First-principles data

r²SCAN gives the magnesium hafnium titanium oxide Mg<sub>2</sub>HfTiO<sub>6</sub> (space group R3) (+1.5% [0001] uniaxial strain, lateral dimensions fixed) a static ε<sub>r</sub> of 21.2.
r²SCAN gives Cs<sub>2</sub>GeHgSe<sub>4</sub> (space group I-42m) (-1.2% strain applied along the [110] axis) a static ε<sub>r</sub> of 9.6.
GGA-PBEsol predicts that F<sub>4</sub>LaO<sub>4</sub>Y<sub>3</sub> (space group I4mm) has a static ε<sub>r</sub> of 15.3.
GGA-PBEsol gives B<sub>2</sub>InLuO<sub>6</sub> (space group R-3) a static ε<sub>r</sub> of 11.3.
GGA-PBEsol gives BeCuGaSe3 (space group Cm) (remark: doubtful) a static ε<sub>r</sub> of 11.3.
GGA-PBEsol gives the barium lanthanum tantalum sulfide Ba<sub>2</sub>LaTaS<sub>6</sub> (space group R-3) (remark: doubtful) a static ε<sub>r</sub> of 68.8.
r²SCAN predicts that Ba<sub>2</sub>CuFO<sub>2</sub> (space group R-3m) (biaxially strained by +2% in the (0001) plane, cell otherwise fixed) has a static ε<sub>r</sub> of 13.7.
r²SCAN predicts that zinc molybdenum oxide (ZnMoO<sub>4</sub>) (space group I4<sub>1</sub>/a) has a static ε<sub>r</sub> of 19.3. Experiment gives ZnMoO4 (P-1) a static permittivity of 8.67 (ceramic, microwave frequency).